Calculated properties

## amorphous indium-gallium oxide (2:1 In:Ga), In atom (bonded to 5 O; to 6 O without the defect; 3.71 Å from the defect) at interstitial H (charge -1; as H on metal; nearest metals Ga at 1.6 Å, In at 2.3 Å, In at 2.9 Å, In at 3.5 Å and In at 3.6 Å)
DFT-r2SCAN results
remark: such values missed their lab check, which had only other elements; a learned potential made the glass; usually not the lowest form at this charge; includes a lasting rearrangement of the glass
quadrupole coupling C_Q of ¹¹⁵In: 483 MHz
field-gradient asymmetry η: 0.23

## amorphous In-Ga-Zn-O (In:Ga:Zn = 4:1:1), In atom (bonded to 6 O at 2.08 to 2.39 Å), defect-free, melt-quenched sample 5
HSE06 on r2SCAN geometries results
remark: such values missed their lab check, which had only other elements; a learned potential made the glass
quadrupole coupling C_Q of ¹¹⁵In: 193 MHz

## amorphous In2O3, In atom (bonded to 6 O; 3.16 Å from the defect) at an O vacancy holding two H (charge +2; as one H on metal and a hydroxyl; the missing O was bonded to 3 In; nearest metals In at 2.2 Å, In at 2.3 Å, In at 2.4 Å, In at 3.2 Å and In at 3.2 Å)
HSE06 on r2SCAN geometries results
remark: such values missed their lab check, which had only other elements; a learned potential made the glass
quadrupole coupling C_Q of ¹¹⁵In: -75 MHz

## amorphous indium-gallium oxide (1:1 In:Ga), In atom (bonded to 5 O and 1 H; to 5 O without the defect; 1.99 Å from the defect) at an O vacancy holding one H (charge -1; as H on metal; the missing O was bonded to 1 In and 2 Ga; nearest metals Ga at 1.6 Å, Ga at 1.6 Å, In at 2.3 Å, In at 3.4 Å and Ga at 3.6 Å)
HSE06 on r2SCAN geometries results
remark: such values missed their lab check, which had only other elements; a learned potential made the glass; metals trap two of the electrons, and in HSE06 such forms are almost never as stable as charge +1
quadrupole coupling C_Q of ¹¹⁵In: -289 MHz

## amorphous In-Zn oxide (In:Zn = 5:1), In atom (bonded to 6 O; 3.67 Å from the defect) at an O vacancy (charge +2; the missing O was bonded to 3 In; nearest metals In at 2.3 Å, In at 2.5 Å, In at 3.2 Å, In at 3.6 Å and In at 3.7 Å)
DFT-r2SCAN results
remark: such values missed their lab check, which had only other elements; a learned potential made the glass; includes a lasting rearrangement of the glass
quadrupole coupling C_Q of ¹¹⁵In: -276 MHz
field-gradient asymmetry η: 0.71

## amorphous indium-gallium oxide (3:1 In:Ga), In atom (bonded to 6 O at 2.02 to 2.38 Å), defect-free, melt-quenched sample 8
DFT-r2SCAN results
remark: such values missed their lab check, which had only other elements; a learned potential made the glass
quadrupole coupling C_Q of ¹¹⁵In: -324 MHz
field-gradient asymmetry η: 0.76

## amorphous In-Ga-Zn-O (In:Ga:Zn = 3:2:1), In atom (bonded to 5 O; to 6 O without the defect; 2.49 Å from the defect) at an O vacancy holding one H (charge +1; as H on metal; the missing O was bonded to 2 In and 2 Ga; nearest metals Ga at 1.8 Å, Ga at 2.1 Å, In at 2.5 Å, In at 2.6 Å and In at 3.6 Å)
LAK on r2SCAN geometries results
remark: such values missed their lab check, which had only other elements; a learned potential made the glass
quadrupole coupling C_Q of ¹¹⁵In: -236 MHz

## amorphous In-Ga-Zn-O (In:Ga:Zn = 2:3:1), In atom (bonded to 6 O; 2.80 Å from the defect) at interstitial H (charge +1; as a hydroxyl; nearest metals Ga at 2.5 Å, Ga at 2.6 Å, Ga at 2.6 Å, Zn at 2.7 Å and In at 2.8 Å)
HSE06 on r2SCAN geometries results
remark: such values missed their lab check, which had only other elements; a learned potential made the glass
quadrupole coupling C_Q of ¹¹⁵In: 262 MHz

## amorphous indium-zinc oxide (2:1 In:Zn), In atom (bonded to 6 O; 2.80 Å from the defect) at interstitial H (charge -1; as a hydroxyl; nearest metals Zn at 2.4 Å, Zn at 2.6 Å, In at 2.7 Å, In at 2.8 Å and In at 2.8 Å)
LAK on r2SCAN geometries results
remark: such values missed their lab check, which had only other elements; a learned potential made the glass; it may ionize in a larger cell; metals trap two of the electrons, and in HSE06 such forms are almost never as stable as charge +1
quadrupole coupling C_Q of ¹¹⁵In: -178 MHz